First-principles data

tetragonal Ga1 Ti1 Zn2 (P4/mmm) by r2SCAN meta-GGA -> shear modulus 78 GPa, Young's modulus 192 GPa
tetragonal As4 Be1 Ge2 Mg1 (I-4) by r2SCAN meta-GGA -> bulk modulus 67 GPa